## (0001) Mo2Cr surface [P-3m1, #164], thickness t = 5.3 Å
LDA results
density of states N(E) averaged over approximately EF ± 0.2 eV: 1.169 states/eV per atom